Formula & Symmetry & Case & Functional & Remark & WF [eV] \\
\hline
rhombohedral ordered Sn0.5Ge0.5 & R-3m & (0001) face, hydrogen-terminated film, 21.5 Å thick & GGA-PBEsol & doubtful & 4.6 \\
trigonal Li5Al4 & P-3m1 & (10-10) face, slab thickness = 3.8 Å & PBE+D3(BJ) & - & 2.5 \\
tetragonal RhPt & P4/mmm & (101) face, slab thickness = 20.3 Å & r2SCAN+SOC & - & 5.4 \\
BiSbTe3 & - & Si substituting for Sb in a sheet, under +0.8% of biaxial strain in its plane, 25% Si & GGA-PBE & - & 4.9 \\
rhombohedral MnFePtNi & R3m & (11-20) face, slab thickness = 6.7 Å & GGA-PBEsol & not the ground state & 4.5 \\
ordered PtGe0.5Si0.5 & - & (100)-oriented film, ~7 Å thick ({110} of the parent tetragonal lattice) & PW91 & - & 4.9 \\
orthorhombic MnCo2Ni & Pmm2 & (110) face, slab thickness = 4.1 Å & GGA-PBE & - & 4.7 \\
trigonal AuCuSnBi & P3m1 & (11-20) face, slab thickness = 6.7 Å & r²SCAN & - & 4.5 \\
Ti3CN2 & Cmmm & (010) surface, 6.4 Å film & rev-vdW-DF2 & - & 3.7 \\
rhombohedral Y2Ni2BiSb & R3m & (11-20) face, slab thickness = 6.8 Å & GGA-PBE & - & 3.7 \\
hexagonal Mg2Sc & P63/mmc & (10-10) face, slab thickness = 8.3 Å & GGA-PBEsol & - & 3.6 \\
monoclinic MoReNi4 & C2/m & (100) face, slab thickness = 11.5 Å & GGA-PBE & - & 5.1 \\
BeGeAs2 & R3m & (11-20) surface, 5.7 Å film & GGA-PBEsol & - & 5.3 \\
C54 titanium digermanide & Fddd & (001) face, slab thickness = 6.6 Å & GGA-PBEsol & - & 4.1 \\
tetragonal IrO2 (iridium oxide) & P42/mnm & (100) face, slab thickness = 11.4 Å & BLYP & - & 5.8 \\
TaMoSe3S & - & freestanding sheet & DFT-LDA & doubtful & 5.8 \\